## PbHgZn₃S₅ (space group R3m)
r²SCAN+rVV10 results
remark: doubtful: it includes the strain energy of another functional's geometry
E_form: -0.69 eV per atom

## SnSi₃O₈ (space group P3)
SevenNet-0+D3(BJ) (machine-learned potential) results
E_form: -2.46 eV per atom

## Y₂TaAsO₈ (space group Cm)
LDA results
remark: doubtful: it includes the strain energy of another functional's geometry
E_form: -3.07 eV per atom

## Y6PbSn (space group P4/mmm)
GGA-PBE results
E_form: -0.35 eV per atom

## HfNb₃N₄ (space group R3̄m)
PW91 results
remark: doubtful: it includes the strain energy of another functional's geometry
E_form: -1.39 eV per atom

## CdHgZnTe₃ (space group P3m1)
GGA-PBE results
E_form: -0.35 eV per atom

## Ge₂Bi₄Se₃Te₅ (space group R3m)
LDA results
E_form: -0.24 eV per atom

## Ti2TaNbW4 (space group P2/m)
PET-OMat-S (machine-learned potential) results
E_form: -0.02 eV per atom

## NbCrAlC (space group P6₃mc)
r²SCAN results
E_form: -0.29 eV per atom

## SnSiO₄ (space group P2₁)
GGA-PBEsol results
remark: doubtful: it includes the strain energy of another functional's geometry
E_form: -2.06 eV per atom

## BaCaLuAsO₆ (space group F4̄3m)
MACE-MPA-0 (machine-learned potential) results
E_form: -2.73 eV per atom

## FePd (space group Pm-3m)
r²SCAN+rVV10 results
remark: not the ground state; doubtful: it includes the strain energy of another functional's geometry
E_form: -0.01 eV per atom

## In2CS (space group P3m1)
GGA-PBE results
E_form: 0.23 eV per atom

## Ba₂ZrPbO₆ (space group P4/mmm)
GGA-PBE results
E_form: -2.51 eV per atom

## SnPb (space group Fm-3m)
GGA-PBEsol results
E_form: 0.12 eV per atom

## rock-salt ErAs
SevenNet-0 (machine-learned potential) results
E_form: -1.51 eV per atom
measured: formation enthalpy -75.6 kcal/mol (NaCl structure)

## Cu₂SnP₂Cl₂ (space group Fmm2)
GGA-PBE results
E_form: -0.21 eV per atom

## YMnAl (space group P4/nmm)
r²SCAN results
remark: doubtful: it includes the strain energy of another functional's geometry
E_form: -0.27 eV per atom

## HfZr₃N₄ (space group Cmmm)
vdW-DF-C09 results
E_form: -2.26 eV per atom

## Rb₂K₄MnBi₅ (space group Pmmn)
GGA-PBE results
E_form: -0.26 eV per atom

## Ru₂CoPtSi₈ (space group R3m)
SevenNet-l3i5 (machine-learned potential) results
E_form: -0.45 eV per atom

## Sc₂Cl₃Br₃ (space group R3)
PBE+D3(BJ) results
E_form: -2.12 eV per atom

## Li₂BaMgP₂O₈ (space group P3̄)
GGA-PBE results
E_form: -2.64 eV per atom

## In₄PAsSb₂ (space group Cm)
PBE+D3(BJ) results
remark: doubtful: it includes the strain energy of another functional's geometry
E_form: -0.06 eV per atom